| Compound | Symmetry | Case | Method | Result | measured |
|---|---|---|---|---|---|
| CoS₂ | Pa-3 | - | HSEsol | computed band gap 0.0 eV | band gap = 0 eV (a metal, no gap) |
| (11-20)-oriented Cd₂HgSSe₂ surface | P3m1 | 10.6-Å-thick slab | HSE | mean distance to the nearest neighbour 2.565 Å; distance between the film's outermost nuclei 9.171 Å; shortest distance between two atoms 2.462 Å | - |
| Fr₂MgSeS | Ima2 | - | PET-MAD-S 1.6 (machine-learned potential) | volume 37 Å³/atom | - |
| C11b Ti₂Pd | - | La incorporated on the Ti sublattice, sublattice concentration 1/18 | MS-PBEl | density of states within about 0.4 eV of the Fermi level 0.774 states/eV per atom | - |